## Mg3Zn4O7 (Cm), Cm ordering, 43% unlike pairs
PBEsol results
ΔEf: -2.00 eV atom⁻¹

## Na2CrFeO4 (Imma)
PBE+U results
ΔEf: -2.00 eV atom⁻¹

## HfTiAl3C4 (P-6m2)
PET-OMat-S (machine-learned potential) results
ΔEf: -0.48 eV atom⁻¹

## SnGe2Si (Cm), Cm ordering, 50% unlike pairs
PET-MAD-S 1.6 (machine-learned potential) results
ΔEf: 0.07 eV atom⁻¹

## NiO8ICl (R3)
r2SCAN+rVV10 results
ΔEf: -0.25 eV atom⁻¹

## Hf5Nb3 (Pm)
PBEsol results
remark: doubtful: it includes the strain energy of another functional's geometry
ΔEf: 0.17 eV atom⁻¹

## In4AlP5 (I-4)
r2SCAN results
remark: doubtful: it includes the strain energy of another functional's geometry
ΔEf: -0.46 eV atom⁻¹

## TiTaSi (Ima2)
r2SCAN results
ΔEf: -0.69 eV atom⁻¹

## β-SnS (Cmcm)
r2SCAN+rVV10 results
remark: doubtful: it includes the strain energy of another functional's geometry
ΔEf: -0.55 eV atom⁻¹
lab value: SnS (Pnma): formation enthalpy = -100 kJ/mol (298 K)

## Hg4SSeTe2 (Pmm2)
PET-MAD-S 1.6 (machine-learned potential) results
ΔEf: -0.07 eV atom⁻¹

## B4N3As (Pmm2)
PET-OMAD-S (machine-learned potential) results
ΔEf: -0.53 eV atom⁻¹

## Sr2SnTiO6 (P4/mmm), started as P4mm
r2SCAN+rVV10 results
remark: doubtful: it includes the strain energy of another functional's geometry
ΔEf: -3.06 eV atom⁻¹

## Cs2AuBiBr6 (P4/mmm)
revPBE results
remark: doubtful: it includes the strain energy of another functional's geometry
ΔEf: -0.98 eV atom⁻¹

## InBP2 (P-4m2)
PBEsol+D3(BJ) results
ΔEf: 0.05 eV atom⁻¹

## LaYAl2O6 (R32)
LDA results
remark: doubtful: it includes the strain energy of another functional's geometry
ΔEf: -3.64 eV atom⁻¹

## Al6O (R-3m)
PBE results
remark: doubtful: it includes the strain energy of another functional's geometry
ΔEf: -0.43 eV atom⁻¹